Computed values

[CrO₂F(OH)] = [CrO₃F]⁻ + H⁺ in aqueous solution by ωB97M-V/C-PCM//B3LYP-D4 with no outer waters and a literature proton hydration energy (remark: the same calculation in ωB97M-V/SMD missed its lab check) → pKa (25 °C) -9.3
zircon-type ZrSiO₄, nearest-neighbor Cl(O)–V(O) pair, most stable configuration on the diffusion path by r²SCAN (remark: not checked against measurements) → relaxation volume at charge +3, Fermi level at the top of the valence band 10.5 Å3, relaxation volume ΔV_rel of the +3 charge state, Fermi energy at the conduction band edge 23.8 Å3